At the MACE-MPA-0 (machine-learned potential) level, monoclinic InAl2Sb3 (010) [Cc] (13.3 Å thick) shows a surface formation energy of 0.47 J m-2.
At the DFT-r2SCAN level, rhombohedral ordered In0.5Ga0.5S0.25Te0.75 (11-20) [R3m] (8.3 Å thick) shows a surface formation energy of 0.15 J m-2.
According to DFT-PBEsol, the (010) surface of InHBr [C2/m] (13.1 Å film) has a surface formation energy of 0.11 J m-2.
According to DFT-HSE06, tetragonal MgHfZn (100) [P4/nmm] (4.8 Å thick) (remark: doubtful: it includes the strain energy of another functional's geometry) has a surface formation energy of 1.39 J m-2.
According to DFT-PBEsol, orthorhombic AgTlS (010) [Pnma] (8.7 Å thick) has a surface formation energy of 0.42 J m-2.
At the WC level, cubic Ti3Ga (111) [Pm-3m] (6.9 Å thick) (remark: doubtful: it includes the strain energy of another functional's geometry) shows a surface formation energy of 2.18 J m-2.
According to SevenNet-l3i5 (machine-learned potential), the (010) surface of TeO2 [Fdd2] (10.6 Å film) has a surface formation energy of 0.41 J m-2.
According to DFT-r2SCAN, the (001) surface of NbIr [P21/m] (14.6 Å film) (remark: doubtful: it includes the strain energy of another functional's geometry) has a surface formation energy of 2.29 J m-2.
According to r2SCAN+SOC, tetragonal Ba5Sr4Mg (101) [P4/mmm] (17.2 Å thick) (remark: doubtful: it includes the strain energy of another functional's geometry) has a surface formation energy of 0.44 J m-2.
According to PET-MAD-S 1.6 (machine-learned potential), rhombohedral V2AlC (11-20) [R3m] (7.2 Å thick) has a surface formation energy of 2.90 J m-2.
According to DFT-r2SCAN, tetragonal Zr2WGe2 (100) [P4/mbm] (13.6 Å thick) has a surface formation energy of 2.36 J m-2.
At the DFT-r2SCAN level, orthorhombic Cu3AsTe4 (010) [Pmn21] (14.3 Å thick) shows a surface formation energy of 0.27 J m-2.